[scalar-relativistic LDA] an isolated pair of neutral S and Cl atoms, lowest electronic state found, relative to the separate atoms (remark: not checked against measurements): interatomic potential energy U(r) at r = 0.45 Å = 897.8 eV, interatomic potential energy U(r) at r = 0.5 Å = 668.2 eV, interatomic potential energy U(r) at r = 0.6 Å = 398.5 eV, interatomic potential energy U(r) at r = 0.7 Å = 256.8 eV, interatomic potential energy U(r) at r = 0.8 Å = 172.2 eV, interatomic potential energy U(r) at r = 0.9 Å = 114.3 eV
[scalar-relativistic CCSD(T)] Ar–Sn pair (neutral atoms, isolated), lowest potential curve found, separated-atom asymptote set to zero (remark: not checked against measurements): interatomic potential energy U(r) at r = 0.6 Å = 962.9 eV, interatomic potential energy U(r) at r = 0.7 Å = 570.4 eV, interatomic potential energy U(r) at r = 0.8 Å = 349.6 eV, interatomic potential energy U(r) at r = 0.9 Å = 225.3 eV, interatomic potential energy U(r) at r = 1 Å = 151.3 eV, interatomic potential energy U(r) at r = 1.1 Å = 104.1 eV
[scalar-relativistic LDA] an isolated pair of neutral Sn and Ta atoms, lowest electronic state found, relative to the separate atoms (remark: not checked against measurements; lacks spin-orbit coupling, which matters here): interatomic potential energy U(r) at r = 1.8 Å = 6.558 eV, interatomic potential energy U(r) at r = 2 Å = 0.252 eV, interatomic potential energy U(r) at r = 2.2 Å = -2.469 eV, interatomic potential energy U(r) at r = 2.4 Å = -3.331 eV
[scalar-relativistic PBE0] an isolated pair of neutral S and Pb atoms, lowest electronic state found, relative to the separate atoms (remark: not checked against measurements; lacks spin-orbit coupling, which matters here): interatomic potential energy U(r) at r = 1.6 Å = 8.747 eV, interatomic potential energy U(r) at r = 1.8 Å = 0.184 eV, interatomic potential energy U(r) at r = 2 Å = -3.412 eV, interatomic potential energy U(r) at r = 2.2 Å = -4.541 eV
[scalar-relativistic CCSD(T)] N–Br pair (neutral atoms, isolated), lowest potential curve found, separated-atom asymptote set to zero (remark: not checked against measurements): interatomic potential energy U(r) at r = 0.5 Å = 526.0 eV, interatomic potential energy U(r) at r = 0.6 Å = 305.7 eV, interatomic potential energy U(r) at r = 0.7 Å = 187.2 eV, interatomic potential energy U(r) at r = 0.8 Å = 114.0 eV, interatomic potential energy U(r) at r = 0.9 Å = 67.35 eV, interatomic potential energy U(r) at r = 1 Å = 38.46 eV
[scalar-relativistic CCSD(T)] an isolated pair of neutral Si and Ge atoms, lowest electronic state found, relative to the separate atoms (remark: not checked against measurements): interatomic potential energy U(r) at r = 1.1 Å = 43.91 eV, interatomic potential energy U(r) at r = 1.2 Å = 28.73 eV, interatomic potential energy U(r) at r = 1.3 Å = 18.39 eV, interatomic potential energy U(r) at r = 1.4 Å = 11.21 eV, interatomic potential energy U(r) at r = 1.5 Å = 6.237 eV, interatomic potential energy U(r) at r = 1.6 Å = 2.859 eV
[scalar-relativistic r2SCAN] an isolated pair of neutral K and Ni atoms, lowest electronic state found, relative to the separate atoms (remark: not checked against measurements): interatomic potential energy U(r) at r = 0.2 Å = 9995.7 eV, interatomic potential energy U(r) at r = 0.25 Å = 6193.9 eV, interatomic potential energy U(r) at r = 0.3 Å = 3980.8 eV, interatomic potential energy U(r) at r = 0.35 Å = 2669.1 eV, interatomic potential energy U(r) at r = 0.4 Å = 1869.9 eV, interatomic potential energy U(r) at r = 0.45 Å = 1362.1 eV
[scalar-relativistic CCSD(T)] Tc–Ag pair (neutral atoms, isolated), lowest potential curve found, separated-atom asymptote set to zero (remark: not checked against measurements): interatomic potential energy U(r) at r = 0.4 Å = 5561.9 eV, interatomic potential energy U(r) at r = 0.5 Å = 2910.5 eV, interatomic potential energy U(r) at r = 0.6 Å = 1667.3 eV, interatomic potential energy U(r) at r = 0.7 Å = 974.2 eV, interatomic potential energy U(r) at r = 0.8 Å = 564.9 eV, interatomic potential energy U(r) at r = 0.9 Å = 335.8 eV